Calculated properties

HSE06 on r²SCAN geometries run on a-InGaZnO4, O atom (bonded to 1 In and 3 Zn; 3.26 Å from the defect) at interstitial H (charge -1; as H on metal; nearest metals In at 1.9 Å, Ga at 2.0 Å, Zn at 2.6 Å, Ga at 3.1 Å and Zn at 3.4 Å) (remark: such values missed their lab check; a learned potential made the glass; usually not the lowest form at this charge) finished: quadrupole coupling C_Q of ¹⁷O = 1.30 MHz
DFT (r2SCAN) run on non-crystalline Ga-Zn oxide of metal composition Ga:Zn = 5:1, O atom (bonded to 2 Ga and 1 Zn; 2.85 Å from the defect) at interstitial H (charge -1; as a hydroxyl; nearest metals Ga at 2.6 Å, Zn at 2.7 Å, Ga at 3.1 Å, Ga at 3.2 Å and Ga at 3.3 Å) (remark: such values missed their lab check; a learned potential made the glass; metals trap two of the electrons, and in HSE06 such forms are almost never as stable as charge +1; includes a lasting rearrangement of the glass) finished: quadrupole coupling C_Q of ¹⁷O = 6.62 MHz, field-gradient asymmetry η = 0.35
DFT (r2SCAN) run on a-In–Ga–Zn–O with cation ratio In:Ga:Zn = 2:1:2, O atom (bonded to 2 In and 1 Zn; 3.93 Å from the defect) at interstitial H (charge -1; as a hydroxyl; nearest metals Zn at 2.4 Å, In at 2.5 Å, Zn at 2.7 Å, Zn at 2.7 Å and In at 2.9 Å) (remark: such values missed their lab check; a learned potential made the glass; metals trap two of the electrons, and in HSE06 such forms are almost never as stable as charge +1; includes a lasting rearrangement of the glass) finished: quadrupole coupling C_Q of ¹⁷O = 6.31 MHz, field-gradient asymmetry η = 0.43
HSE06 on r²SCAN geometries run on a-In–Ga–Zn–O with cation ratio In:Ga:Zn = 5:1:3, O atom (bonded to 1 In, 1 Ga and 2 Zn at 1.99 to 2.10 Å), no defects, quench #3 (remark: such values missed their lab check; a learned potential made the glass; the sign means little, as η is near 1) finished: quadrupole coupling C_Q of ¹⁷O = 2.30 MHz
DFT (r2SCAN) run on a-In–Ga–Zn–O with cation ratio In:Ga:Zn = 4:2:3, O atom (bonded to 1 In and 2 Ga at 1.85 to 2.05 Å), no defects, quench #1 (remark: such values missed their lab check; a learned potential made the glass) finished: quadrupole coupling C_Q of ¹⁷O = 5.78 MHz, field-gradient asymmetry η = 0.16
LAK on r²SCAN geometries run on amorphous In-Ga-Zn oxide (In:Ga:Zn = 1:1:2), O atom (bonded to 2 Ga and 1 Zn; 3.50 Å from the defect) at an O vacancy holding two H (charge +2; as one H on metal and a hydroxyl; the missing O was bonded to 1 In and 3 Zn; nearest metals Zn at 2.0 Å, Zn at 2.0 Å, In at 2.1 Å, Zn at 2.4 Å and Zn at 3.6 Å) (remark: such values missed their lab check; a learned potential made the glass) finished: quadrupole coupling C_Q of ¹⁷O = -3.64 MHz
DFT (r2SCAN) run on a-In–Ga–Zn–O with cation ratio In:Ga:Zn = 1:2:1, O atom (bonded to 2 In and 2 Zn; 3.51 Å from the defect) at an O vacancy (charge 0; the missing O was bonded to 1 In, 1 Ga and 1 Zn; nearest metals Ga at 1.6 Å, Zn at 1.8 Å, In at 2.0 Å, Zn at 3.4 Å and Ga at 3.5 Å) (remark: such values missed their lab check; a learned potential made the glass) finished: quadrupole coupling C_Q of ¹⁷O = -1.68 MHz, field-gradient asymmetry η = 0.69
r²SCAN with semicore states run on amorphous In-Ga-Zn oxide (In:Ga:Zn = 3:1:2), O atom (bonded to 2 In and 1 Zn at 2.00 to 2.18 Å), defect-free, quenched sample 5 (remark: such values missed their lab check; a learned potential made the glass) finished: quadrupole coupling C_Q of ¹⁷O = 4.48 MHz
DFT (r2SCAN) run on amorphous In-Ga-Zn oxide (In:Ga:Zn = 10:1:1), O atom (bonded to 4 In; 3.00 Å from the defect) at interstitial H (charge -1; as a hydroxyl; nearest metals In at 2.4 Å, In at 2.5 Å, In at 2.6 Å, In at 2.9 Å and In at 3.1 Å) (remark: such values missed their lab check; a learned potential made the glass; it may ionize in a larger cell; metals trap two of the electrons, and in HSE06 such forms are almost never as stable as charge +1) finished: quadrupole coupling C_Q of ¹⁷O = 2.62 MHz, field-gradient asymmetry η = 0.69
HSE06 on r²SCAN geometries run on a-In–Ga–Zn–O with cation ratio In:Ga:Zn = 1:3:2, O atom (bonded to 1 Ga and 2 Zn at 1.82 to 2.06 Å), no defects, quench #1 (remark: such values missed their lab check; a learned potential made the glass) finished: quadrupole coupling C_Q of ¹⁷O = 5.77 MHz
HSE06 on r²SCAN geometries run on a-In–Ga–Zn–O with cation ratio In:Ga:Zn = 3:1:1, O atom (bonded to 3 In and 1 Zn; 1.63 Å from the defect) at interstitial H (charge +1; as a hydroxyl; nearest metals In at 2.4 Å, In at 2.8 Å, Zn at 2.8 Å, In at 2.8 Å and In at 2.9 Å) (remark: such values missed their lab check; a learned potential made the glass; the sign means little, as η is near 1) finished: quadrupole coupling C_Q of ¹⁷O = -3.31 MHz
DFT (r2SCAN) run on amorphous In-Ga-Zn oxide (In:Ga:Zn = 2:1:1), O atom (bonded to 1 In, 1 Ga and 1 Zn; 1.60 Å from the defect) at interstitial H (charge +1; as a hydroxyl; nearest metals Zn at 2.2 Å, Ga at 2.4 Å, Zn at 2.4 Å, In at 2.6 Å and In at 2.8 Å) (remark: such values missed their lab check; a learned potential made the glass) finished: quadrupole coupling C_Q of ¹⁷O = 3.35 MHz, field-gradient asymmetry η = 0.76
DFT (r2SCAN) run on a-In–Ga–Zn–O with cation ratio In:Ga:Zn = 2:2:1, O atom (bonded to 3 In; to 4 In without the defect; 3.46 Å from the defect) at interstitial H (charge -1; as a hydroxyl; nearest metals Ga at 2.6 Å, In at 2.6 Å, Ga at 2.6 Å, In at 2.7 Å and Ga at 3.1 Å) (remark: such values missed their lab check; a learned potential made the glass; it may ionize in a larger cell; metals trap two of the electrons, and in HSE06 such forms are almost never as stable as charge +1) finished: quadrupole coupling C_Q of ¹⁷O = -3.39 MHz, field-gradient asymmetry η = 0.82
DFT (r2SCAN) run on non-crystalline In-Zn oxide of metal composition In:Zn = 5:1, O atom (bonded to 3 In and 1 Zn; 3.88 Å from the defect) at an O vacancy holding one H (charge +1; as H on metal; the missing O was bonded to 4 In; nearest metals In at 2.2 Å, In at 2.3 Å, In at 2.5 Å, In at 2.7 Å and Zn at 2.9 Å) (remark: such values missed their lab check; a learned potential made the glass; the sign means little, as η is near 1) finished: quadrupole coupling C_Q of ¹⁷O = 2.52 MHz, field-gradient asymmetry η = 0.97
HSE06 on r²SCAN geometries run on a-Ga2O3, O atom (bonded to 3 Ga; 3.06 Å from the defect) (the higher in coupling of 2 such) at an O vacancy (charge 0; the missing O was bonded to 3 Ga; nearest metals Ga at 1.6 Å, Ga at 1.6 Å, Ga at 1.9 Å, Ga at 3.4 Å and Ga at 3.5 Å) (remark: such values missed their lab check; a learned potential made the glass) finished: quadrupole coupling C_Q of ¹⁷O = 5.09 MHz
HSE06 on r²SCAN geometries run on non-crystalline Ga-Zn oxide of metal composition Ga:Zn = 1:2, O atom (bonded to 4 Zn at 1.94 to 2.03 Å), no defects, quench #2 (remark: such values missed their lab check; a learned potential made the glass) finished: quadrupole coupling C_Q of ¹⁷O = -1.96 MHz
HSE06 on r²SCAN geometries run on a-In–Ga–Zn–O with cation ratio In:Ga:Zn = 5:1:6, O atom (bonded to 2 In and 2 Zn; 3.18 Å from the defect) at an O vacancy holding one H (charge -1; as H on metal; the missing O was bonded to 2 In and 2 Zn; nearest metals Zn at 1.9 Å, In at 2.1 Å, In at 2.1 Å, Zn at 2.5 Å and In at 3.2 Å) (remark: such values missed their lab check; a learned potential made the glass; it may ionize in a larger cell; metals trap two of the electrons, and in HSE06 such forms are almost never as stable as charge +1) finished: quadrupole coupling C_Q of ¹⁷O = 3.30 MHz
DFT (r2SCAN) run on a-In–Ga–Zn–O with cation ratio In:Ga:Zn = 1:1:4, O atom (bonded to 1 In, 1 Ga and 2 Zn; 3.60 Å from the defect) at interstitial H (charge +1; as a hydroxyl; nearest metals Zn at 2.5 Å, Zn at 2.5 Å, Zn at 2.6 Å, Zn at 2.7 Å and Ga at 3.2 Å) (remark: such values missed their lab check; a learned potential made the glass) finished: quadrupole coupling C_Q of ¹⁷O = 3.48 MHz, field-gradient asymmetry η = 0.31
DFT (r2SCAN) run on non-crystalline Ga-Zn oxide of metal composition Ga:Zn = 1:5, O atom (bonded to 4 Zn; 3.08 Å from the defect) at interstitial H (charge +1; as a hydroxyl; nearest metals Zn at 2.4 Å, Zn at 2.5 Å, Zn at 2.5 Å, Zn at 2.6 Å and Zn at 2.6 Å) (remark: such values missed their lab check; a learned potential made the glass) finished: quadrupole coupling C_Q of ¹⁷O = 1.95 MHz, field-gradient asymmetry η = 0.26
LAK on r²SCAN geometries run on non-crystalline In-Ga oxide of metal composition In:Ga = 1:5, O atom (bonded to 3 Ga; 3.20 Å from the defect) at interstitial H (charge -1; as a hydroxyl; nearest metals Ga at 2.4 Å, Ga at 2.7 Å, In at 2.7 Å, Ga at 2.9 Å and Ga at 3.6 Å) (remark: such values missed their lab check; a learned potential made the glass; metals trap two of the electrons, and in HSE06 such forms are almost never as stable as charge +1; includes a lasting rearrangement of the glass) finished: quadrupole coupling C_Q of ¹⁷O = 4.83 MHz
DFT (r2SCAN) run on non-crystalline In-Ga oxide of metal composition In:Ga = 2:1, O atom (bonded to 3 In and 1 Ga; 3.33 Å from the defect) at an O vacancy (charge +2; the missing O was bonded to 1 In and 2 Ga; nearest metals Ga at 2.1 Å, In at 2.4 Å, Ga at 2.6 Å, In at 3.3 Å and In at 3.3 Å) (remark: such values missed their lab check; a learned potential made the glass) finished: quadrupole coupling C_Q of ¹⁷O = 1.45 MHz, field-gradient asymmetry η = 0.29
LAK on r²SCAN geometries run on amorphous In-Ga-Zn oxide (In:Ga:Zn = 2:3:1), O atom (bonded to 1 In and 3 Ga; 2.59 Å from the defect) at an O vacancy holding one H (charge +1; as H on metal; the missing O was bonded to 1 In and 2 Ga; nearest metals Ga at 1.8 Å, In at 2.2 Å, Ga at 2.9 Å, Ga at 3.4 Å and Ga at 3.6 Å) (remark: such values missed their lab check; a learned potential made the glass; includes a lasting rearrangement of the glass) finished: quadrupole coupling C_Q of ¹⁷O = 1.96 MHz
DFT (r2SCAN) run on a-In–Ga–Zn–O with cation ratio In:Ga:Zn = 1:3:6, O atom (bonded to 1 Ga and 2 Zn at 1.78 to 1.97 Å), no defects, quench #2 (remark: such values missed their lab check; a learned potential made the glass) finished: quadrupole coupling C_Q of ¹⁷O = 4.76 MHz, field-gradient asymmetry η = 0.81
DFT (r2SCAN) run on a-In–Ga–Zn–O with cation ratio In:Ga:Zn = 2:1:3, O atom (bonded to 2 In and 1 Zn; 3.30 Å from the defect) at interstitial H (charge +1; as a hydroxyl; nearest metals In at 2.3 Å, Zn at 2.5 Å, In at 2.6 Å, Zn at 3.0 Å and In at 3.1 Å) (remark: such values missed their lab check; a learned potential made the glass) finished: quadrupole coupling C_Q of ¹⁷O = 3.66 MHz, field-gradient asymmetry η = 0.71